In the lab, CoFe (Pm-3m) shows a saturation moment per atom of 2.4 μB (nearly complete atomic order). With DFT (PBE), we obtain for CsCl-type CoFe a magnetic moment of 2.3 μ_B/atom. With MACE-MPA-0 (machine-learned potential), we obtain for a (101̄0)-oriented trigonal KAlMo₂O₈ surface (P3̄m1) (d_slab = 9.7 Å) an E_surf of 1.6 J m-2. Calculations on a (112̄0)-oriented trigonal Si₂CGe surface (P3m1) (d_slab = 10.4 Å) with DFT (PBE) yield a work function Φ of 4.3 eV. Calculations on a Br-for-S substitution in 1T-HfS₂ (1-in-18 doping, with -3% equibiaxial strain parallel to (0001)) with PBE+D3(BJ) yield a substitutional energy of 0.2 eV. Measurements on Si3N4 (amorphous) find an electron affinity of 2.1 eV. With DFT (PBEsol), we obtain for a (0001)-oriented beta-Si₃N₄ surface (d_slab = 7.3 Å) an electron affinity (EA) of 3.9 eV. Calculations on triclinic In₂PO₅ (P1̄) with revPBE+D3(BJ) yield a computed maximum gap around the Fermi energy of 2.334 eV and a computed E_gap (HOMO-LUMO) of 2.334 eV. Calculations on a neutral Ni vacancy in cubic NiTi₂ (Fm3̄m) (supercell of 24 atoms) with DFT (PBE) yield a density of electronic states g(E) within roughly 0.4 eV on either side of the Fermi level of 1.604 states/eV per atom. Calculations on a (112̄0)-oriented rhombohedral AlGaMgO₄ surface (R3m) (d_slab = 4.8 Å) with SCAN yield an electron affinity (EA) of 3.6 eV. With DFT (PBE), we obtain for Mo substituting for In (site 1 of 2) in In2GaAlS6 (R3) (1 in 6) a cell spin magnetic moment of 3.005 μ_B and a max. atomic spin moment ms of 2.188 μ_B. Calculations on a freestanding sheet of Mg₂ZnCl₆ with PBE+U yield a computed maximum gap around the Fermi energy of 5.040 eV and a computed E_gap (HOMO-LUMO) of 5.040 eV. Calculations on a (100)-oriented orthorhombic Fe₃CoNi₃ surface (Imm2) (d_slab = 4.9 Å) with MACE-MPA-0 (machine-learned potential) yield an E_surf of 2.4 J m-2. Experimentally, CdSe (F-43m) has a band gap of 1.7 eV (sphalerite, 300 K, direct). Calculations on zinc-blende CdSe with GLLB-SC yield a computed band gap of 1.4 eV. Calculations on cubic Ba₂AgSb (Fm3̄m) with DFT (PBEsol) yield a computed direct band gap of 0.549 eV. With DFT (PBE), we obtain for orthorhombic ScTaN₂O (Cmmm) (remark: doubtful) a mh* (harmonic average over directions) of 0.668 m_e. Calculations on a (100)-oriented layered perovskite KLaTiO₄ surface (d_slab = 7.6 Å) with DFT (PBEsol) yield an ionization potential (IP) of 4.6 eV. With PBEsol+D3(BJ), we obtain for monoclinic Cd₃Br₅Cl (Cm) (remark: doubtful: it includes the strain energy of another functional's geometry) a formation energy from the elements of -1.1 eV/atom.